Calculated properties

Within DFT-PBEsol, a V_Hg× center (site 1 of 2) in ordered Mg₀.₂Cd₀.₄Hg₀.₄Te (Cm) (30-atom cell, μi = μi(pure element)) (remark: doubtful) is found to have a defect formation enthalpy ΔHf of 1.8 eV.
Within DFT-PBEsol, a neutral O vacancy in CrCdO6I (P312) (27-atom cell, from the pure elements) (remark: not the ground state; doubtful: the cell isn't fully relaxed) is found to have a defect formation enthalpy ΔHf of 1.5 eV.
A Luᵢ× center in LuScTa₂O₈ (C2) (24-atom cell, μi = μi(pure element)) was studied in DFT-r2SCAN, where its defect formation enthalpy ΔHf equals 3.5 eV.
Within vdW-DF-C09, a V_Al× center in FeAlF₆ (R-3) (32-atom cell, μi = μi(pure element)) (remark: doubtful: it includes the strain energy of another functional's geometry) is found to have a defect formation enthalpy ΔHf of 11.6 eV.
A V_Ag× center (4-fold site) in BaAg₂GaGe (P4/nmm) (30-atom cell, μi = μi(pure element)) was studied in DFT-r2SCAN, where its defect formation enthalpy ΔHf equals 1.0 eV.
A neutral P vacancy (site 4 of 4) in In2GaP2As (Pm) (24-atom cell, from the pure elements) was studied in WC (remark: doubtful: it includes the strain energy of another functional's geometry), where its defect formation enthalpy ΔHf equals 2.4 eV.
A V_Sr× center in SrCu₃O₄ (Cmmm) (32-atom cell, μi = μi(pure element)) was studied in BEEF-vdW (remark: doubtful: it includes the strain energy of another functional's geometry), where its defect formation enthalpy ΔHf equals 6.2 eV.
A neutral Cu vacancy (next to 8 Al and 3 Co) in RuCoCu2Al6 (P3m1) (30-atom cell, from the pure elements) was studied in DFT (LDA) (remark: doubtful: it includes the strain energy of another functional's geometry), where its defect formation enthalpy ΔHf equals 1.4 eV.
Within mBEEF, a V_Sc× center in ScZrNi₂ (Fm-3m) (32-atom cell, μi = μi(pure element)) (remark: doubtful: it includes the strain energy of another functional's geometry) is found to have a defect formation enthalpy ΔHf of 2.4 eV.
Within DFT-HSE06, a V_As× center (site 4 of 4) in In₄Al₃As₄Sb₃ (Imm2) (28-atom cell, μi = μi(pure element)) (remark: doubtful: it includes the strain energy of another functional's geometry) is found to have a defect formation enthalpy ΔHf of 3.1 eV.
Within DFT-r2SCAN, a V_Ta× center (site 1 of 2) in Ti₃Ta₂Nb₂N₇ (Cm) (42-atom cell, μi = μi(pure element)) is found to have a defect formation enthalpy ΔHf of 2.6 eV.
Within DFT-HSE06, a Hᵢ× center in Y₃Sc₂In₂N₇ (R3m) (42-atom cell, μi = μi(pure element)) (remark: doubtful: it includes the strain energy of another functional's geometry) is found to have a defect formation enthalpy ΔHf of 1.2 eV.
Within DFT-r2SCAN, a Gaᵢ× center in ordered In₀.₇₅Ga₀.₂₅P₀.₂₅Sb₀.₇₅ (R3m) (32-atom cell, μi = μi(pure element)) is found to have a defect formation enthalpy ΔHf of 1.7 eV.
Within vdW-DF-C09, a V_Mo× center (site 2 of 2) in Mo₂IrRh (Pmm2) (32-atom cell, μi = μi(pure element)) (remark: doubtful: it includes the strain energy of another functional's geometry) is found to have a defect formation enthalpy ΔHf of 3.5 eV.
A Ga_Rh× center in CaRhGa₃ (I4mm) (25-atom cell, μi = μi(pure element)) was studied in DFT-HSE06 (remark: doubtful: it includes the strain energy of another functional's geometry), where its defect formation enthalpy ΔHf equals 1.0 eV.
A V_Pt× center in Pt₂Pd₅Al (Pbam) (32-atom cell, μi = μi(pure element)) was studied in rVV10 (remark: doubtful: it includes the strain energy of another functional's geometry), where its defect formation enthalpy ΔHf equals 0.9 eV.
Within DFT-HSE06, a P_Sb× center in ordered Ga₀.₅Al₀.₅P₀.₅Sb₀.₅ (P2/m) (32-atom cell, μi = μi(pure element)) (remark: doubtful: it includes the strain energy of another functional's geometry) is found to have a defect formation enthalpy ΔHf of -0.9 eV.
A V_O× center (site 1 of 2) in Hf₄O (R-3) (in the oxygen-rich limit, using a cell of 30 atoms) was studied in DFT-PBEsol, where its defect formation enthalpy ΔHf equals 5.5 eV.
Within DFT-r2SCAN, a Ru_Si× center (11-fold site) in Ru₂Ni₅Ge₂Si₂ (P3m1) (33-atom cell, μi = μi(pure element)) is found to have a defect formation enthalpy ΔHf of 2.6 eV.
A neutral Mg-on-Al antisite in MgY3Pd2CuAl2 (Amm2) (36-atom cell, from the pure elements) was studied in WC (remark: doubtful: it includes the strain energy of another functional's geometry), where its defect formation enthalpy ΔHf equals 0.6 eV.
Within DFT-HSE06, a neutral S interstitial in Sc4PSe2S (P2/m) (32-atom cell, from the pure elements) (remark: doubtful: it includes the strain energy of another functional's geometry) is found to have a defect formation enthalpy ΔHf of 1.9 eV.
Within DFT-HSE06, a V_Ta× center in tantala (Cmcm) (in the oxygen-rich limit, using a cell of 42 atoms) (remark: doubtful: it includes the strain energy of another functional's geometry) is found to have a defect formation enthalpy ΔHf of 5.3 eV.
A Ni_Ir× center in Ir₃NiB₃ (R-3) (28-atom cell, μi = μi(pure element)) was studied in DFT-PBEsol, where its defect formation enthalpy ΔHf equals 0.0 eV.
Within DFT-PBEsol, an Al_Ni× center in LaNi₂Al₃ (P6/mmm) (54-atom cell, μi = μi(pure element)) is found to have a defect formation enthalpy ΔHf of 0.5 eV.
A V_Cu× center in TaCuAl₆ (P4/mmm) (32-atom cell, μi = μi(pure element)) was studied in MACE-MPA-0 (machine-learned potential), where its defect formation enthalpy ΔHf equals 1.4 eV.
A V_Na× center in CsNa₂CuO₂ (I4/mmm) (30-atom cell, μi = μi(pure element)) was studied in DFT-PBEsol, where its defect formation enthalpy ΔHf equals 1.7 eV.
Within DFT-r2SCAN, a V_O× center (site 1 of 2) in HCrO₂ (Cc) (32-atom cell, μi = μi(pure element)) is found to have a defect formation enthalpy ΔHf of 4.5 eV.
Within DFT-PBEsol, a V_N× center in MgScNO (P4/mmm) (32-atom cell, μi = μi(pure element)) is found to have a defect formation enthalpy ΔHf of 4.2 eV.
A Liᵢ× center in lithium hexafluoroplumbate (R3) (36-atom cell, μi = μi(pure element)) was studied in r2SCAN+rVV10 (remark: doubtful: it includes the strain energy of another functional's geometry), where its defect formation enthalpy ΔHf equals -4.0 eV.
Within BEEF-vdW, a Heᵢ× center in Ba₅Ag₃ (Fmmm) (in the barium-rich limit, using a cell of 32 atoms) (remark: doubtful: it includes the strain energy of another functional's geometry) is found to have a defect formation enthalpy ΔHf of 0.7 eV.
A V_Ti× center in titanium trialuminide (P6₃/mmc) (in the aluminum-rich limit, using a cell of 48 atoms) was studied in PET-MAD-S 1.6 (machine-learned potential), where its defect formation enthalpy ΔHf equals 0.1 eV.
A V_Ba× center (site 3 of 3) in KBa₃Nb₄O₁₂ (P4/mmm) (40-atom cell, μi = μi(pure element)) was studied in PET-OMAD-S (machine-learned potential), where its defect formation enthalpy ΔHf equals 3.3 eV.